According to PBEsol, TiAgCu3Te4 (space group I222, orthorhombic) ((001) plane strained biaxially by -0.8%) has a strain energy per atom of 0.815 meV atom⁻¹ and an average of the two in-plane principal stresses (tension taken as positive) of -0.624 GPa.
According to r2SCAN, semseyite (Pb9Sb8S21) (+2.25% shear, axes [100] and [010]) has a strain energy per atom of 0.882 meV atom⁻¹ and a shearing stress of 0.466 GPa.
At the r2SCAN level, In5GaP3Sb3 (space group P3m1) (+2.4% uniaxial strain along [0001]) shows a strain energy per atom of 4.983 meV atom⁻¹ and a σ_uniaxial (tensile > 0) of 2.292 GPa.
At the PBEsol level, Si7Ge2Sn5 (space group R3m, rhombohedral) ((10-10) plane strained biaxially by -0.8%) shows a strain energy per atom of 1.459 meV atom⁻¹ and an average of the two in-plane principal stresses (tension taken as positive) of -1.097 GPa.
At the r²SCAN+D3(BJ) level, skippenite (Bi2Se2Te) (space group R-3m, rhombohedral) ((11-20) plane strained biaxially by +1.5%) shows a strain energy per atom of 2.557 meV atom⁻¹ and an average of the two in-plane principal stresses (tension taken as positive) of 0.878 GPa.
At the MEAM (force field) level, Co5Al4 (space group I4/mmm) (-4.5% biaxial strain in the (001) plane) shows a strain energy per atom of 41.87 meV atom⁻¹ and an average of the two in-plane principal stresses (tension taken as positive) of -12.44 GPa.
According to PET-OMat-S (machine-learned potential), Hf3Zr3GeSi2 (space group P-62m) (+0.5% biaxial strain in the (11-20) plane) has a strain energy per atom of 0.565 meV atom⁻¹ and an average of the two in-plane principal stresses (tension taken as positive) of 0.940 GPa.
According to MACE-MPA-0 (machine-learned potential), Al2Ga4N3AsP2 (space group R3, rhombohedral) ((0001) plane strained biaxially by +0.8%) has a strain energy per atom of 0.926 meV atom⁻¹ and an average of the two in-plane principal stresses (tension taken as positive) of 1.183 GPa.
According to rVV10, C3H5N9 (space group P-1) (+3% biaxial strain in the (001) plane) has a strain energy per atom of 2.281 meV atom⁻¹ and an average of the two in-plane principal stresses (tension taken as positive) of 1.190 GPa.
At the SevenNet-l3i5 (machine-learned potential) level, Rh4Sb4SeS3 (space group R3, rhombohedral) ((0001) plane strained biaxially by -1.5%) shows a strain energy per atom of 4.089 meV atom⁻¹ and an average of the two in-plane principal stresses (tension taken as positive) of -2.268 GPa.
According to SevenNet-0 (machine-learned potential), Bi2RuO6 (space group C2/m, monoclinic) ((100) plane strained biaxially by +1.6%) has a strain energy per atom of 3.767 meV atom⁻¹ and an average of the two in-plane principal stresses (tension taken as positive) of 2.650 GPa.
According to r2SCAN, AlInAuCuTe4 (space group I-4, tetragonal) ((110) plane strained biaxially by -0.8%) has a strain energy per atom of 1.114 meV atom⁻¹ and an average of the two in-plane principal stresses (tension taken as positive) of -0.744 GPa.